{"compound": "the reaction Ir(cyclo[C(CH2CH2)CHCHCHCH])(cod)* → Ir(cod)* + cyclo[C(CH2CH2)CHCHCHCH]* on Ir(100)", "system": "cod: 1,5-cyclooctadiene", "method": "rev-vdW-DF2", "remark": "this method missed its lab check; an adsorbate's ring lies on the surface, and has nearly left its metal; close to its periodic image, so may depend on the cell's size; the barrier may be far too high, as the path may not begin at the reactant's lowest pose; no saddle, as the path falls straight to the products", "energy of the proposed path's top above the adsorbed reactant [eV]": 0.57}
{"compound": "dissociation of adsorbed Co(CO)3(NO) into adsorbed Co(CO)3 and NO on the Al/Co-terminated CoAl(110) surface bearing 2.2 CH3CH(CH2)CH3 per nm²", "system": "0.91 nm² cell", "method": "optB88-vdW//rev-vdW-DF2", "remark": "the same calculation in rev-vdW-DF2 missed its lab check on clean surfaces' barriers; an adsorbed state may be short-lived; it may split as it lands; the layer rearranges into a higher form than its reference, and a lower one may exist; the barrier may be far too high, as the top wasn't joined to the reactant; no saddle, as the path falls straight to the products", "energy of the proposed path's top above the adsorbed reactant [eV]": 0.40}
{"compound": "the reaction Hf(HN(CH3)2)(N(CH3)2)3(NH)* → Hf(N(CH3)2)3(NH)* + HN(CH3)2* on Hf/N-terminated HfN(100)", "method": "r2SCAN+rVV10//rev-vdW-DF2", "remark": "the same calculation in rev-vdW-DF2 missed its lab check; no saddle was found on the path", "energy of the proposed path's top above the adsorbed reactant [eV]": 0.69}
{"compound": "the reaction SiH2Br2* → SiHBr2* + H* on Mo/Si-terminated tetragonal MoSi2(110)", "method": "rev-vdW-DF2", "remark": "this method missed its lab check; it probably has a faster way to split; no saddle was found on the path", "energy of the proposed path's top above the adsorbed reactant [eV]": 0.01, "energy of the proposed path's top relative to the gas-phase reactant [eV]": -2.15}
{"compound": "reaction Al(CH3CH(CH2)CH3)(Cp)* → Al(Cp)* + CH3CH(CH2)CH3* on Al-terminated D023-ZrAl3(110)", "method": "RPBE//rev-vdW-DF2", "remark": "no saddle, as the path falls straight to the products", "energy of the proposed path's top above the adsorbed reactant [eV]": 0.01}
{"compound": "dissociation of adsorbed MoOF4 into adsorbed MoF4 and O on Al-precovered Mo(110) (14.3 Al atoms per nm²)", "system": "1.12 nm² cell", "method": "r2SCAN+rVV10//rev-vdW-DF2", "remark": "the same calculation in rev-vdW-DF2 missed its lab check on clean surfaces' barriers; an adsorbed state may be short-lived; it may split as it lands; the barrier may be far too high, as the path may not begin at the reactant's lowest pose; the barrier may be far too high, as the top wasn't joined to the reactant; no saddle, as the path falls straight to the products", "energy of the proposed path's top above the adsorbed reactant [eV]": 0.53}
{"compound": "reaction Ti(CH3)2Cp2* → Ti(CH3)Cp2* + CH3* on Si-terminated C54-TiSi2(111) precovered with 5.5 I per nm²", "system": "1.82 nm² cell", "method": "RPBE//rev-vdW-DF2", "remark": "the surface itself rearranges; no saddle, and the path may rise further; the reactant is unbound in this method, so this means little", "energy of the proposed path's top above the adsorbed reactant [eV]": 0.65}
{"compound": "dissociation of adsorbed Ni(PF3)4 into adsorbed Ni(PF3)3 and PF3 on the Al/Ni-terminated NiAl(110) surface bearing 4.9 C2H5 per nm²", "system": "1.64 nm² cell", "method": "r2SCAN+rVV10//rev-vdW-DF2", "remark": "the same calculation in rev-vdW-DF2 missed its lab check on clean surfaces' barriers; no saddle was found on the path", "energy of the proposed path's top above the adsorbed reactant [eV]": 1.69, "energy of the proposed path's top relative to the gas-phase reactant [eV]": 1.13, "energy of the proposed path's top less that on the clean surface, both relative to the gas [eV]": 0.13}
{"compound": "reaction O2* → 2 O* on Ru(10-15) precovered with 2.2 tmm per nm²", "system": "1.35 nm² cell, tmm: trimethylenemethane", "method": "rev-vdW-DF2", "remark": "this method missed its lab check on clean surfaces' barriers; the layer rearranges into a lower form than its reference; an adsorbed state may be short-lived; it may split as it lands; counts from the reactant's rearranged layer; the search may have missed a lower arrangement of the layer; no saddle was found on the path", "energy of the proposed path's top above the adsorbed reactant [eV]": 0.00}